Formula & Symmetry & Case & Functional & Remark & Result \\
\hline
cubic Pt2ZrIn & Fm-3m & geometry optimized at the r²SCAN level & HSE06 + Boltzmann transport with a constant mean free path & the same calculation in r2SCAN missed its lab check; the lattice has imaginary phonons at 295 K in one or more functionals & apparent carrier concentration from the magnitude of the mean Hall coefficient at 295 K 94.4 ×10²² cm⁻³; Hall mobility per nm of mean free path at 295 K 0.0639 cm²/Vs \\
w-aluminum nitride & - & N-on-Al antisite, charge -1, spin 1/2, about Cs symmetry, nucleus: Al with 4 N at 1.85 to 1.92 Å, 2.98 Å from the atom with the most spin, mean of 2 alike & r2SCAN on HSE06 geometries & the isotropic part lacks core polarization & ²⁷Al isotropic hyperfine coupling constant -5.00 MHz; ²⁷Al anisotropic hyperfine constant b (A∥ = a + 2b) 0.65 MHz \\
bare Si(100) in the p(2×2) buckled-dimer reconstruction & - & surface Si atom (bonded to 3 Si, and to O of the adsorbate; 0.4 Å below the adsorbate-free surface's top heavy atom) beside intact adsorbed Si(OEt)4, adsorption density 0.85 nm⁻² & r2SCAN ΔSCF on r2SCAN+rVV10 geometries & its lab check passed, but had no case like this; at best metastable, as a reacted form is lower & Si 2p3/2 XPS peak position on a binding-energy scale zeroed at the adsorbate-free surface's vacuum level and calibrated with one measured line 105.29 eV; Si 2p3/2 core-level shift with respect to the substrate line 1.05 eV; initial-state term of ΔE_B(Si 2p3/2) relative to the substrate line 0.91 eV; core-hole screening contribution to the Si 2p3/2 BE shift relative to the substrate signal 0.14 eV \\
Hf4CuP & P4/mcc & r2SCAN structure & r2SCAN + SOC + Boltzmann transport with a constant mean free path & the same calculation in r2SCAN missed its lab check & apparent carrier concentration from the magnitude of the mean Hall coefficient at 295 K 2.30 ×10²² cm⁻³; Hall mobility per nm of mean free path at 295 K 1.50 cm²/Vs \\
strontium and molybdenum co-doped tetragonal-phase ZrO2 (P42/nmc), at 6.25% and 6.25% of cation sites, respectively & - & zero stress, one Zr28Sr2Mo2O64 special quasirandom structure (SQS) & r2SCAN+rVV10 & - & effective coordination number (ECN) of Sr 7.9; mean bond length at Sr sites 2.447 Å; effective coordination number (ECN) of Zr 6.5; mean bond length at Zr sites 2.149 Å; effective coordination number (ECN) of Mo 4.1; mean bond length at Mo sites 1.805 Å \\
polar o-ZrO2 with 6.25% of the cations replaced by Ga and 1.56% of the O sites left vacant as compensation & - & (111) layer biaxially strained by -1%, one Zr30Ga2O63 quasirandom cell, no configurational averaging & DFT-LDA & not checked against measurements; the polar phase is strongly distorted & calculated energy gap (counting any defect levels) 3.7 eV \\
wurtzite GaN:Sc with 33.3% cation substitution and Sc columns running along the c axis & - & Ga32Sc16N48 supercell, cell shape and volume relaxed to zero stress & DFT (PBEsol) & not checked against measurements & c-axis longitudinal speed of sound under open-circuit conditions 7.12 km s⁻¹ \\
3C-SiC & F-43m & Ru on C's site, neutral, 1e20 defects/cm³ & HSE06 (partly with r2SCAN force constants) + T-matrix and Boltzmann transport & the same calculation in r2SCAN missed its lab check; from a small supercell, whose images affect the defect strongly & mean defect scattering rate of 2 THz phonons 2.4 ns⁻¹; mean defect scattering rate of 3 THz phonons 730 ns⁻¹; mean defect scattering rate of 4 THz phonons 35 ns⁻¹; mean defect scattering rate of 6 THz phonons 39 ns⁻¹; mean defect scattering rate of 8 THz phonons 140 ns⁻¹; mean defect scattering rate of 12 THz phonons 120 ns⁻¹ \\
amorphous indium gallium zinc oxide with an atomic ratio of In:Ga:Zn = 3:1:1 & - & O atom (bonded to 4 In at 2.08 to 2.57 Å), no defects, quench #3 & HSE06 on r2SCAN geometries & such values missed their lab check; a learned potential made the glass & ¹⁷O quadrupolar coupling constant C_Q 2.98 MHz \\
In-Zn-O in the amorphous phase (In:Zn at. ratio 1:3) & - & O atom (bonded to 4 Zn; 2.03 Å from the defect) at interstitial H (charge -1; as a hydroxyl; nearest metals Zn at 2.3 Å, Zn at 2.5 Å, Zn at 2.6 Å, In at 2.7 Å and Zn at 3.0 Å) & LAK on r2SCAN geometries & such values missed their lab check; a learned potential made the glass; it may ionize in a larger cell; metals trap two of the electrons, and in HSE06 such forms are almost never as stable as charge +1 & ¹⁷O quadrupolar coupling constant C_Q -2.28 MHz \\
one Re atom on free-standing pristine monolayer 1T-PtSe2 & - & - & HSE06+rVV10 on r2SCAN+rVV10 geometries & not checked against measurements; may not be converged; a trap on the path costs more to leave; this method shows no barrier at that structure & E_b for penetration through the sheet, from the landing site -0.03 eV \\
reaction Cu(acac)2(g) + 28/9 Al(CH3)3(g) → CuAl2(s) + 10/9 Al(acac)(CH3)2(g) + 8/9 CH2CCHCCH(g) + 16/9 CO(g) + 4/3 H2(g) + 16/3 CH4(g) & - & acac: acetylacetonate & ωB97M-V with measured sublimation enthalpies and rev-vdW-DF2's formation energy of the solid & this method missed its lab check & 298 K reaction enthalpy -0.45 eV \\
orthorhombic Si2N2O (disilicon dinitride oxide) & Cmc2_1 & substitutional Al on the Si site, total magnetic moment 1 μB for q = 0 and 0 μB for q = -1 & r2SCAN meta-GGA & - & mass-weighted displacement ΔQ between charge states 0 and -1 0.68 amu^½ Å; maximum displacement of any atom between the q = 0 and q = -1 geometries 0.06 Å \\
low quartz (silica) & - & substitutional B on the Si site, charge +1, spin 1, about C2 symmetry, nucleus: B with 4 O at 1.41 to 1.47 Å, part of the defect, 1.47 Å from the atom with the most spin & HSE06 hybrid DFT & a lower, rearranged state exists; HSE06, which gave the structure, may spread the hole too far & nuclear quadrupole coupling constant of ¹¹B -0.78 MHz; asymmetry of the EFG tensor 0.28; spin density integrated over the atom's Voronoi cell -0.035 electrons; s-projected spin magnetization within the atom's PAW sphere -0.008 electrons; spin-up minus spin-down p occupation in the atom's PAW sphere -0.028 electrons \\
Ir & Fm-3m & interstitial O, most stable site, O next to 4 Ir, O taken from O2 gas & r2SCAN+rVV10 on rescaled r2SCAN geometries & the same calculation in r2SCAN missed its lab check on heats of solution & E_sol (no ZPE) 2.20 eV; ZPE-corrected solution energy (ZPE from r2SCAN) 2.27 eV \\
the reaction BHF* → BH* + F* on Mo(111) & - & - & harmonic transition-state theory on RPBE//rev-vdW-DF2 & - & log10 of the rate constant of the forward reaction in s⁻¹ at 200 °C 9.7; log10 of the rate constant of the forward reaction in s⁻¹ at 300 °C 10.3; log10 of the rate constant of the forward reaction in s⁻¹ at 400 °C 10.7; log10(k_rev/s⁻¹) at 300 °C, per site at unit coverages 4.3 \\
cubic gallium arsenide & - & As vacancy paired with substitutional B on the Ga site, charge +1, atom: Ga with 3 As at 2.50 to 2.62 Å and 1 Ga at 2.90 Å, 2.0 Å from the defect & HSE06 ΔSCF on r2SCAN geometries & such values missed their lab check, which had only other elements; one k-point can split like atoms by about 0.3 eV & Ga 2p core-level shift relative to the perfect crystal 0.03 eV \\
F on O's site in amorphous In-Ga-Zn oxide (In:Ga:Zn = 1:3:2) & - & at an O site originally bonded to Ga at 1.82 Å, Ga at 1.83 Å, Zn at 1.99 Å, Fermi level at the conduction band minimum, against ½F2 and ½O2 & r2SCAN meta-GGA & a learned potential made the glass; not checked against measurements; one site in one model & formation energy of the defect in the +1 charge state -0.20 eV \\
Si adatom on a freestanding 2H-WS2 monolayer & - & - & rev-vdW-DF2 & - & lowest-energy charge state for a mid-gap Fermi level 0.00 e \\
tungsten substituting for indium together with added hydrogen near the amorphous Al2O3/amorphous In3GaZn2O8 interface & - & 2.5 Å from interface 1 on the amorphous In3GaZn2O8 side & TASK & one site in one model; a metastable level in HSE06; the glass itself may hold the carrier; includes a wider rearrangement of the stack; the same calculation in HSE06 missed its lab check & Fermi level above the amorphous In3GaZn2O8 VBM at which charge states +3 and +2 have equal formation energy 1.12 eV \\
amorphous AlOF & - & reaction Al(NMe2)* + F* + HNMe2(g) → Al(NMe2)2* + HF(g) at a top Al atom (originally bonded to 4 F and 2 O), in a rebuilt form of the surface, 1.39 nm² cell & RPBE//r2SCAN+rVV10 & not checked against measurements; one site of one small amorphous model & ΔE_uptake of the ligand 1.32 eV \\
β-Ga2O3 & C2/m & interstitial O next to interstitial O, charge -1, spin 1/2, about Ci symmetry, nucleus: O with 4 Ga at 1.98 to 2.13 Å, 2.34 Å from the atom with the most spin, mean of 2 alike & r2SCAN on HSE06 geometries & this charge is never the stable one; in a test radical the isotropic part was over 25% off the all-electron value & isotropic hyperfine parameter a for ¹⁷O -18.6 MHz; anisotropic part b of the ¹⁷O hyperfine interaction (A∥ = a_iso + 2b) -7.96 MHz \\
the aqueous reaction H2O2 + Si(OH)(OSiH3)3 → Si(OH)(OOH)(OSiH3)2 + SiH3(OH) & - & undissociated molecules at 1 mol/L in pure water, no explicit solvent & ωB97M-V/C-PCM//B3LYP-D4 & checked against only a few measurements & change in Gibbs energy on reaction at 25 °C 28.4 kJ/mol \\
the gas-phase dissociative ionization e⁻ + MoCl4Br → MoCl3Br⁺ + Cl + 2 e⁻ & - & - & ωB97M-V//ωB97X-D3(BJ) & not checked against measurements & thermochemical threshold E_th(0 K) 10.56 eV \\
the aqueous cleavage of the Ti-N bond of Ti(OH)3-NH2 (a cluster model of the oxidised surface of a nitride of Ti) by HO2⁻ (keeping its O-O bond) & - & 3 further explicit waters, etchant at 1 mol/L, a path on which the metal first binds the new group & ωB97M-V/C-PCM//B3LYP-D4 & this method missed its lab check; the change with temperature is unreliable; the metal has fewer neighbors than in many solids, so may react far more easily than its film; the metal may hold too few waters; ωB97M-V's barriers on metals are below measured ones & log10 of the per-bond transition state theory rate in s⁻¹ at 80 °C in 1 M etchant 5.3 \\
H at the Rh(111)/β-Si3N4(0001) coincidence interface & - & area per solute 1.56 nm², supercell with 25:3 surface cells, rotation angle 30°, in-plane strains in Si3N4 of 2% and 2% & DFT (PBEsol) & not checked against measurements; an idealized interface, with no sites tried inside the Si3N4 & segregation energy at the most stable site, relative to an interstitial site in bulk Rh (negative = favorable segregation) -0.61 eV \\
reaction in water in which HF, acting with H3PO4, cleaves the Si–O bond of a Si(OH)3-OSiH3 cluster used to model SiO2 & - & microsolvated by 3 additional H2O, c(preassociated etchant) = 1 mol/L, associative path & ωB97M-V/C-PCM//B3LYP-D4 & this method missed its lab check; the change with temperature is unreliable & log10 of the Eyring rate constant per bond (s⁻¹) at 80 °C and 1 M preassociated etchant 2.4; log10 of the Eyring rate constant per bond (s⁻¹) at 160 °C and 1 M preassociated etchant 2.2 \\
cubic In4AsP3 & P-43m & substitutional B on the P site, ordered alloy & r2SCAN+rVV10 with HSE06 band edges & such peaks were too low in GaN & PL peak position for radiative hole capture by the -2 charge state 0.36 eV \\
third transition state in the aqueous cleavage of the Y-O bond of Y(OH)2(H2O)-OSi(OH)3 (a cluster model of a silicate of Y) by HF2⁻ & - & 3 further explicit waters, etchant at 1 mol/L, a path on which the metal first binds the new group; at this point: 2 H transfers & ωB97M-V/SMD//B3LYP-D4 & - & WBI(Y–O_leaving) 0.28; IAO charge on the central Y atom 1.47 e; leaving-oxygen IAO charge -0.91 e \\
gas-phase dissociation Hf(NMe2)3(OiPr)⁻ → Hf(NMe2)2(OiPr)⁻ + NMe2 & - & - & ωB97M-V//ωB97X-D3(BJ) & not checked against measurements; the ion is at best metastable & dissociation energy D_0 3.23 eV \\
process InCl2(NSi2H6)(g) + e⁻ → InCl(NSi2H6)(g) + Cl⁺(g) + 2e⁻ & - & - & r2SCAN-D4//ωB97X-D3(BJ) & not checked against measurements & thermochemical threshold E_th(0 K) 16.74 eV \\
MgAg2In & Fm-3m & - & DFT (PBEsol) & not checked against measurements; the lattice has imaginary phonons at 295 K in one or more functionals & resistivity–mean free path product, constant-λ approximation 11.8 ×10⁻¹⁶ Ω m² \\